Calculated properties

## (001) pyrite palladium diselenide surface, 6.2 Å slab
WC results
remark: doubtful
density of states within about 0.2 eV of the Fermi level: 0.317 states/eV per atom

## HfRu, (110)-oriented film, film thickness ~9 Å
GGA-PBE results
density of states within about 0.2 eV of the Fermi level: 0.607 states/eV per atom

## CoNiB2 [Amm2]
GGA-PBEsol results
density of states within about 0.2 eV of the Fermi level: 0.513 states/eV per atom
mean Fermi velocity: 3.380 10⁵ m/s

## (010) Ta3Nb surface [Cmmm, #65], 9.4 Å slab
GGA-PBEsol results
density of states within about 0.2 eV of the Fermi level: 1.375 states/eV per atom

## (010) PdNiGeSi surface [Pmc2_1, #26], 18.2 Å slab
GGA-PBEsol results
density of states within about 0.2 eV of the Fermi level: 0.383 states/eV per atom

## HfTa2C3 [Immm, #71]
r²SCAN results
density of states within about 0.2 eV of the Fermi level: 0.261 states/eV per atom

## nickel (Ni), (001)-oriented surface, 15.6 Å slab
GGA-PBE results
density of states within about 0.2 eV of the Fermi level: 1.615 states/eV per atom
spin polarisation near the Fermi level: -79.44 %
largest spin moment on one atom: 0.731 μB

## (11-20) AuAg3 surface [R-3m, #166], 5.8 Å slab
LDA results
remark: doubtful
density of states within about 0.2 eV of the Fermi level: 0.413 states/eV per atom

## ZrCl [R-3m]
LDA (VWN) results
remark: doubtful
density of states within about 0.2 eV of the Fermi level: 0.248 states/eV per atom

## (001) Ti2Cu surface [I4/mmm, #139], 21.2 Å slab
WC results
density of states within about 0.2 eV of the Fermi level: 1.185 states/eV per atom

## (101) NaBi surface [P4/mmm, #123], 14.1 Å slab
LDA+SOC results
density of states within about 0.2 eV of the Fermi level: 0.470 states/eV per atom

## Hg2PBr [R3m, #160]
GGA-PBE results
density of states within about 0.2 eV of the Fermi level: 0.129 states/eV per atom

## (110) fcc titanium surface, 5.7 Å slab
r²SCAN results
density of states within about 0.2 eV of the Fermi level: 1.370 states/eV per atom

## (110) L21 MnAu2Al surface, 6.7 Å slab
GGA-PBEsol results
density of states within about 0.2 eV of the Fermi level: 0.444 states/eV per atom
spin polarisation near the Fermi level: -14.89 %
largest spin moment on one atom: 3.880 μB

## AgAl [P-6m2, #187]
WC results
density of states within about 0.2 eV of the Fermi level: 0.240 states/eV per atom
mean Fermi velocity: 9.995 10⁵ m/s

## WMoSi4, (100)-oriented film, ~8 Å slab cut parallel to the {001} planes of the tetragonal parent structure
GGA-PBE results
density of states within about 0.2 eV of the Fermi level: 0.551 states/eV per atom